Simulation summary

Mo(110) with half a monolayer of O adsorbed at three-fold hollows in a (2×1) pattern, intact adsorbed HfBr4, adsorbed at a surface density of 0.89 × 10¹⁴ per cm²
functional: r²SCAN on r²SCAN+rVV10 geometries
remark: partly dissociated, with a bond stretched by over 18%
Φ_(surface+adsorbate): 5.24 eV

pristine RuAl (110) facet, intact adsorbed NbCl5, adsorbed at a surface density of 1.00 × 10¹⁴ per cm²
functional: r²SCAN on r²SCAN+rVV10 geometries
remark: at best metastable, as a reacted form is lower
Φ_(surface+adsorbate): 5.68 eV

Ir(111)-(2×2) with 0.25 ML of O in fcc sites, intact adsorbed CF3COOH, adsorbed at a surface density of 0.98 × 10¹⁴ per cm²
functional: r²SCAN on r²SCAN+rVV10 geometries
remark: at best metastable, as a reacted form is lower; a bond of the surface opens
Φ_(surface+adsorbate): 6.11 eV

clean NiSi(010) slab (Miller indices referred to the Pnma cell with b shortest), intact adsorbed H2O, adsorbed at a surface density of 0.89 × 10¹⁴ per cm²
functional: r²SCAN on r²SCAN+rVV10 geometries
remark: the thin slab distorts; the surface is metastable, as it has a lower form
Φ_(surface+adsorbate): 4.32 eV

(111) surface of TiN with a full oxygen overlayer where the next nitrogen layer would lie and hydrogen on every third oxygen atom, intact adsorbed MoCl5, adsorbed at a surface density of 1.08 × 10¹⁴ per cm²
functional: r²SCAN on r²SCAN+rVV10 geometries
remark: an idealized termination; may be in another magnetic state; a bond of the surface opens
Φ_(surface+adsorbate): 5.81 eV

uncovered (111) face of copper, intact adsorbed SbCl3, adsorbed at a surface density of 1.14 × 10¹⁴ per cm²
functional: r²SCAN on r²SCAN+rVV10 geometries
remark: at best metastable, as a reacted form is lower
Φ_(surface+adsorbate): 5.25 eV

Ru(0001) with one hcp-bound O atom per four top-layer Ru atoms (2×2 periodicity), reacted NF3 (split into FN (on Ru) and 2 × F (on Ru)), adsorbed at a surface density of 0.99 × 10¹⁴ per cm²
functional: r²SCAN on r²SCAN+rVV10 geometries
remark: other products may be lower
Φ_(surface+adsorbate): 6.06 eV

bare C54-TiSi2(001), reacted O3 (split into 3 × O (on Si and Ti)), coverage 0.64 per nm²
functional: r²SCAN on r²SCAN+rVV10 geometries
remark: the thin slab distorts; the surface is metastable, as it has a lower form; other products may be lower
Φ_(surface+adsorbate): 4.24 eV

bare Ta(110), adsorbed product of the step Ru(dmbd)(CO)3 → Ru(dmbd)(CO)2* + CO* (dmbd = 2,3-dimethylbutadiene), coverage 0.81 per nm²
functional: r²SCAN on r²SCAN+rVV10 geometries
remark: the product may have lower forms
Φ_(surface+adsorbate): 3.95 eV

pristine NiAl (110) facet, intact adsorbed TiF4, adsorbed at a surface density of 1.08 × 10¹⁴ per cm²
functional: r²SCAN on r²SCAN+rVV10 geometries
Φ_(surface+adsorbate): 4.99 eV

uncovered (111) face of rhodium, intact adsorbed TaCl5, adsorbed at a surface density of 1.01 × 10¹⁴ per cm²
functional: r²SCAN on r²SCAN+rVV10 geometries
Φ_(surface+adsorbate): 5.53 eV

bare CoSi2(111), ending in a Si-Co-Si trilayer, reacted SiH3Cl (split into SiH3 (on Co and Si) and Cl (on Co and Si)), coverage 0.91 per nm²
functional: r²SCAN on r²SCAN+rVV10 geometries
remark: other products may be lower
Φ_(surface+adsorbate): 4.92 eV

uncovered (110) face of tungsten, intact adsorbed RuO4, adsorbed at a surface density of 0.88 × 10¹⁴ per cm²
functional: r²SCAN on r²SCAN+rVV10 geometries
remark: partly dissociated, with a bond stretched by over 18%; at best metastable, as a reacted form is lower
Φ_(surface+adsorbate): 5.08 eV

bare Al(111), adsorbed product of the step Hf(NMe2)4 → Hf(NMe2)3* + NMe2*, coverage 0.91 per nm²
functional: r²SCAN on r²SCAN+rVV10 geometries
remark: the product may have lower forms
Φ_(surface+adsorbate): 3.10 eV